{"compound": "PtSn4", "space_group": "P4/nbm", "method": "BEEF-vdW", "remark": "doubtful", "electronic DOS in a window of about ±0.2 eV centered on the Fermi energy [states/eV per atom]": 0.431}